Computed values

With DFT-HSE06, we obtain for a neutral Ga vacancy defect (v_Ga) (site 2 of 5) in Ga5N3P2 (space group R3m, rhombohedral) (calculated in a cell of 30 atoms) a density of states within about 0.4 eV of the Fermi level of 0.235 states/eV per atom.
With DFT-PBEsol, we obtain for CuInO3 (space group R3m) a density of states within about 0.4 eV of the Fermi level of 0.405 states/eV per atom.